DFT results

crystal	symmetry	theory	density of states within about 0.4 eV of the Fermi level [states/eV per atom]
trigonal Ta$_{2}$MoCo$_{9}$	P-3m1	DFT (PBEsol)	0.956